An aluminum–scandium defect pair (Al_{Zr}–Sc_{Zr}) in m-zirconium dioxide (charge -1, spin 1/2, about C1 symmetry, nucleus: Al with 6 O at 1.86 to 2.05 Å, part of the defect, 2.05 Å from the atom with the most spin) was studied in r2SCAN on HSE06 geometries (remark: this charge is never the stable one), where its quadrupole coupling eQVzz/h of ²⁷Al equals 4.52 MHz and its net spin on the atom (in its Voronoi cell) equals -0.008 electrons.